Computed values

compound & system & functional & remark & arithmetic mean of the H-Ru ICOHP over added H atoms bonded to 3 Ru [eV] & avg. H-Ru bond order from ICOBI, added H on 3 Ru \\
\hline
Ru(10$\bar{1}$0) surface carrying 13.1 adsorbed hydrogen atoms per nm², with no termination before adsorption & 0.92 nm² supercell & r2SCAN+rVV10 & from a provisional projection; r2SCAN+rVV10's magnetism here may be an artefact & -1.52 & 0.22 \\